Simulation summary

Within rev-vdW-DF2, the band of the Si-H stretch of SiH bonded to three Si (2 modes per cell) at the reacting site after the step SiH2Cl2(g) → SiH2Cl* + Cl* (at two bonded surface atoms (bare Si and bare Si)) on otherwise H-saturated Si(110) surface (1.3 nm² surface cell) (remark: the product may have lower forms) is found to have a harmonic wavenumber (intensity-weighted mean) of 2099 cm-1. Within rev-vdW-DF2, the band of the bend of OH bonded to Si (mixed with the Si-O stretch of OH bonded to Si; motion of the slab's own bonds; the higher in wavenumber of 2 such; one mode per cell) at the reacting site before the step O-H* + SiH2I2 → O-SiH2I* + HI on amorphous SiO2 with 4.1 OH per nm² (1.5 nm² cell) (remark: such values missed their lab check in r2SCAN+rVV10; one small patch, and a learned potential made the glass; less sure, as it couples to atoms that were held) is found to have a harmonic wavenumber of 852 cm-1. C on O's site next to N on O's site in monoclinic HfO2 in P21/c (charge +3, at a 3-fold site of O, C1 symmetry, local vibrational mode: the only one, mainly a stretch of N-C) was studied in r²SCAN (remark: its lab check passed, but had no case like this), where its harmonic wavenumber equals 2067 cm-1, its harmonic wavenumber (¹⁵N in place of ¹⁴N at the defect's N) equals 2035 cm-1 and its harmonic wavenumber (¹³C in place of ¹²C at the defect's C) equals 2023 cm-1. Within rev-vdW-DF2, the band of the antisymmetric Mo-F stretch of F bonded to Mo (mixed with the motion of the slab's own bonds; the higher in wavenumber of 2 such; 2 modes per cell) at the reacting site after the step N-MoF5* + NH3 → N-MoF4(NH2)* + HF (earlier: MoF6 binds at N-H and loses F as HF; one surface proton had also moved) on β-Si3N4(0001) with 6.0 NH2 and 6.0 NH per nm² (1.5 nm² cell) (remark: such values missed their lab check in r2SCAN+rVV10; the product may have lower forms; less sure, as it couples to atoms that were held) is found to have a harmonic wavenumber (intensity-weighted mean) of 529 cm-1. Within r²SCAN, the vacancy-hydrogen pair (Vac_Al–H_i) in alpha-aluminum(III) oxide (charge -2, C1 symmetry, local vibrational mode: the 2nd highest of 3, a bend or wag of H across its bond to O) is found to have a harmonic wavenumber of 1071 cm-1 and a harmonic wavenumber (¹⁸O in place of ¹⁶O at an O 0.99 Å from the defect's H) of 1066 cm-1. Within PBEsol at r2SCAN's lattice, Ga on Si's site next to interstitial O in 4H-SiC in P63mc (4H polytype, charge +1, Cs symmetry, local vibrational mode: the highest of 3, mainly a stretch of C-O) is found to have a harmonic wavenumber of 1317 cm-1. Within r²SCAN, the phosphorus-hydrogen pair (P_N–H_i) in wurtzite gallium mononitride (charge -1, Cs symmetry, local vibrational mode: the 2nd highest of 3) is found to have a harmonic wavenumber of 1366 cm-1 and a harmonic wavenumber (D in place of the defect's H) of 996 cm-1.